According to r2SCAN molecular dynamics, one impact of a neutral 25 eV Ar atom on initially bare Si(100), with buckled dimers (p(2×2)), after adding 10.2 Cl per nm² (incident along the normal, aimed at a point 0.1 Å from the highest atom, which is Cl, on a line that passes 0.10 Å from Cl 1.0 Å above the top and 1.68 Å from Si at the top, slab at 0 K, depths below the host's highest atom, negative above it) (remark: one trajectory, not a mean) has an instantaneous slab kinetic energy (t = 1.2 fs) of 0.00 eV, an instantaneous slab kinetic energy (t = 7.1 fs) of 0.00 eV, an instantaneous slab kinetic energy (t = 13.1 fs) of 0.02 eV, an instantaneous slab kinetic energy (t = 19.5 fs) of 0.97 eV, an instantaneous slab kinetic energy (t = 24.4 fs) of 6.37 eV and an instantaneous slab kinetic energy (t = 46.1 fs) of 18.76 eV.

According to r2SCAN molecular dynamics, one impact of a neutral 5 eV Cl atom on clean m-HfO2(-111) (incident along the normal, aimed at a point 0.1 Å from the highest Hf atom, on a line that passes 1.69 Å from O at the top and 0.10 Å from Hf 0.9 Å below the top, slab at 0 K, depths below the host's highest atom, negative above it) (remark: one trajectory, not a mean) has an instantaneous slab kinetic energy (t = 1.3 fs) of 0.00 eV, an instantaneous slab kinetic energy (t = 13.2 fs) of 0.00 eV, an instantaneous slab kinetic energy (t = 24.9 fs) of 0.02 eV, an instantaneous slab kinetic energy (t = 36.2 fs) of 0.07 eV, an instantaneous slab kinetic energy (t = 51 fs) of 0.62 eV and an instantaneous slab kinetic energy (t = 53.2 fs) of 0.98 eV.

According to r2SCAN molecular dynamics, one impact of a neutral 15 eV He atom on uncovered W(100) substrate (incident along the normal, on a line that passes 0.19 Å from W 1.5 Å below the top and 0.21 Å from W 4.7 Å below the top, slab at 0 K, depths below the host's highest atom, negative above it) (remark: one trajectory, not a mean) has an instantaneous slab kinetic energy (t = 79.3 fs) of 0.32 eV.

According to r2SCAN molecular dynamics, one impact of a neutral 6.8 eV Xe atom on uncovered Pt(111) substrate (impact at 30° to the surface normal on a slab at 0 K, incoming line at perpendicular distances of 1.34 and 1.09 Å from two uppermost Pt atoms, depth positive below the highest host atom and negative above) (remark: one trajectory, not a mean) has an instantaneous slab kinetic energy (t = 122.4 fs) of 1.94 eV, an instantaneous slab kinetic energy (t = 152.4 fs) of 1.34 eV, an instantaneous slab kinetic energy (t = 210.3 fs) of 1.15 eV, an instantaneous slab kinetic energy (t = 267.3 fs) of 1.33 eV, an instantaneous slab kinetic energy (t = 296 fs) of 1.59 eV and an instantaneous slab kinetic energy (t = 353.5 fs) of 1.63 eV.